{"compound": "orthorhombic lanthanum tin germanide La5SnGe2", "space_group": "Fmmm", "system": "point defect V_La× (14-fold site), 32-atom simulation cell, with respect to the elemental phases", "method": "PBEsol", "defect formation enthalpy ΔHf [eV]": 1.26}
{"compound": "tetragonal calcium copper silicide CaCu4Si3", "space_group": "P4/mmm", "system": "point defect V_Ca×, 32-atom simulation cell, with respect to the elemental phases", "method": "HSE06", "remark": "doubtful: it includes the strain energy of another functional's geometry", "defect formation enthalpy ΔHf [eV]": 3.93}
{"compound": "NbFe2Pd", "space_group": "P4/mmm", "system": "neutral Nb-on-Fe antisite, 32-atom cell, from the pure elements", "method": "MACE-MPA-0 (machine-learned potential)", "defect formation enthalpy ΔHf [eV]": 0.54}
{"compound": "orthorhombic strontium zinc gallium germanide Sr2Zn4Ga3Ge", "space_group": "C222", "system": "point defect V_Zn× (site 2 of 3), 30-atom simulation cell, with respect to the elemental phases", "method": "r²SCAN", "defect formation enthalpy ΔHf [eV]": 1.33}
{"compound": "rhombohedral AlBAs2", "space_group": "R3m", "system": "point defect V_Al× (site 2 of 2), 72-atom simulation cell, with respect to the elemental phases", "method": "PET-OMat-S (machine-learned potential)", "defect formation enthalpy ΔHf [eV]": 1.38}
{"compound": "ScNi4Au", "space_group": "F-43m", "system": "neutral Sc vacancy, 24-atom cell, from the pure elements", "method": "r2SCAN+rVV10", "defect formation enthalpy ΔHf [eV]": 5.39}
{"compound": "hexagonal CoNi3 intermetallic", "space_group": "P-6m2", "system": "point defect Ni_Co×, Ni-rich environment, 36 atoms per supercell", "method": "MACE-MPA-0 (machine-learned potential)", "defect formation enthalpy ΔHf [eV]": 0.04}
{"compound": "Ta3Au", "space_group": "P4/mmm", "system": "neutral Ta-on-Au antisite, 32-atom cell, Ta-rich", "method": "AM05", "remark": "doubtful: it includes the strain energy of another functional's geometry", "defect formation enthalpy ΔHf [eV]": -0.10}